Simulation summary

* GaAl3B2N6 (Cm, monoclinic), neutral Ga on the B site (Ga_B) (site 1 of 2), 36-atom supercell, referenced to the pure elements: GGA-PBE (remark: doubtful: it includes the strain energy of another functional's geometry) energy of formation 1.53 eV
* TaW3Si8 (Cmmm), (010) surface, 3.9 Å film: GGA-PBE (remark: doubtful: it includes the strain energy of another functional's geometry) specific surface energy 2.31 J m-2
* LaAuGe (P63mc, hexagonal), neutral N interstitial defect (N_i), simulation box of 24 atoms: GGA-PBEsol DOS within ~0.4 eV of EF 0.250 states/eV per atom
* Pt2SeS3, ultrathin sheet: GGA-PBEsol (remark: doubtful: the cell and its end members may not have kept one structure) enthalpy of mixing from the two-dimensional end members PtS2 and PtSe2 of the same structure type 6.344 meV/atom
* rock-salt PbS (Fm-3m, cubic): GGA-PBEsol (remark: doubtful: it includes the strain energy of another functional's geometry) ΔEf -0.55 eV atom⁻¹; vs measured: formation enthalpy = -100.4 kJ/mol, or -0.5203 eV/atom (298 K)
* Cr2FeRuN (P4/mmm, tetragonal): MACE-MPA-0 (machine-learned potential) volume per atom 10.6 Å3/atom
* MgAu2SiO4 (P-3m1): GGA-PBE (remark: doubtful: the average over energy may be far from the value at the Fermi level itself, and can even change the other way) DOS within ~0.4 eV of EF 0.533 states/eV per atom
* Y2InCu (P4/mmm), neutral Cu-on-In antisite, 32-atom cell, from the pure elements: r2SCAN+SOC (remark: doubtful: it includes the strain energy of another functional's geometry) energy of formation 0.66 eV
* B2 CoFe, (110) slab, film thickness 11.9 Å: LDA net magnetization 2.20 Bohr magnetons per atom
* WSn3S8 (R-3m, rhombohedral), neutral S-site vacancy (V_S) (next to 3 Sn), 24-atom supercell, referenced to the pure elements: PW91 (remark: doubtful: it includes the strain energy of another functional's geometry) energy of formation -0.45 eV
* W2MoS4Se2 (Cm, monoclinic): PET-OMat-S+D3(BJ) (machine-learned potential) Voigt–Reuss–Hill shear modulus 37.45 GPa, aggregate Young's modulus Y (VRH) 91.98 GPa, VRH Poisson's ratio 0.228
* TiAsCl (P3m1), sheet, 1 layer: GGA-PBEsol (remark: doubtful) EA 4.59 eV
* TaIrO4 (Pmn21), Sb substituting for Ta, 25% Sb: GGA-PBEsol DOS within ~0.4 eV of EF 0.282 states/eV per atom
* L12 AuCu3, (111) slab, film thickness 4.3 Å: GGA-PBEsol DOS within ~0.2 eV of EF 0.315 states/eV per atom
* Sr2SeS (P4/mmm), (110) surface, 12.4 Å film: GGA-PBE specific surface energy 0.35 J m-2
* SbAsF6 (Pm, monoclinic): PBE+D3(BJ) a-axis length 4.431 Å, cell length b 7.245 Å, lattice constant c 4.488 Å
* AlCl3 (C2/m), sheet, 4 layers: r2SCAN+D3(BJ) theoretical lowest direct bandgap 6.005 eV
* Mg3ZnS4 (P4/mmm, tetragonal), (110) slab, film thickness 12.7 Å: LDA specific surface energy 0.53 J m-2
* chalcopyrite MgGeP2: GGA-PBEsol volume per atom 21.9 Å3/atom
* TaMoS2Se2 (P3m1, trigonal), Te at the Se position (Te_Se) (next to 3 Mo), substitution level 1/8: PET-OMat-S (machine-learned potential) (remark: doubtful: it includes the strain energy of another functional's geometry) ΔE_sub 0.59 eV
* Pb2HfTiO6 (I4/m, tetragonal): GGA-PBEsol highest phonon frequency at q = 0 for the cell used in the calculation 801.8 cm-1
* orthorhombic GeS (Pnma, orthorhombic), ultrathin sheet, 3-layer: r²SCAN (remark: doubtful) orientationally averaged effective hole mass (harmonic average) 1.910 m₀
* CoNiSi4 (R-3m, rhombohedral), (10-10) slab, film thickness 6.5 Å: GGA-PBEsol DOS within ~0.2 eV of EF 0.518 states/eV per atom
* LiInTaNbN4 (F222, orthorhombic): WC DOS within ~0.4 eV of EF 0.294 states/eV per atom